According to PBEsol, Hf₂ZrGa₃Al₆ (Fmmm, no. 69) has a B0 of 113 GPa. According to HISS, LaYGa₂ (P4/mmm, no. 123) has a softest optical mode frequency at q = 0 (negative if unstable) of 81.14 cm⁻¹. According to HSE06, CdGa₂SiAs₄ (I4̄2m, no. 121) has a theoretical Eg (direct) of 1.154 eV and an orientationally averaged effective hole mass (harmonic average) of 0.152 m0. According to PBEsol, Co₅Pt (Cmmm, no. 65) has a softest optical mode frequency at q = 0 (negative if unstable) of 126.7 cm⁻¹. At the HSE06 level, HfRu₂Sb₂ (I4/mmm, no. 139) shows a softest optical mode frequency at q = 0 (negative if unstable) of 28.11 cm⁻¹. At the PET-OMat-S (machine-learned potential) level, Ti₂TaNi (P4/mmm, no. 123) shows an elastic stiffness c44 of 77.61 GPa, a Poisson's ratio from the Hill-averaged bulk and shear moduli of 0.347, a polycrystalline P-wave velocity of 4.948 km/s, a speed of sound (shear waves, polycrystal) of 2.392 km/s and a θD from elastic constants of 320.1 K. According to MACE-MPA-0 (machine-learned potential), ScHfIr₂ (Cmmm, no. 65) (remark: doubtful: it relaxed to a cell whose proportions differ from the given one's by over 8%; without LO-TO splitting) has a highest-frequency Γ mode without LO–TO splitting of 221 cm⁻¹. According to PET-OMAD-S (machine-learned potential), Mg₂HfTiN₄ (P2/m, no. 10) has an E_f of -1.5 eV per atom. At the rMS-RPBEl level, SrMg₅As₄ (P3̄m1, no. 164) shows an E_f of -0.8 eV per atom. According to PBEsol, SnGe₁₂Si₃ (P3m1, no. 156) has an average volume per atom of 23 Å³ per atom. At the rVV10 level, Sn₂GeS₂Se₄ (P3m1, no. 156) shows a softest optical mode frequency at q = 0 (negative if unstable) of 19.98 cm⁻¹. At the SevenNet-l3i5 (machine-learned potential) level, WMo (P21/m) shows an average volume per atom of 16 Å³ per atom.